Calculated properties

At the r2SCAN+U and HSE06 level, PrCrTeO6 (P-31c) shows a highest polar LO phonon frequency of 741 1/cm.
According to DFT-r2SCAN, Ag2HgSiS4 (Pmn21) has a highest polar LO phonon frequency of 534 1/cm.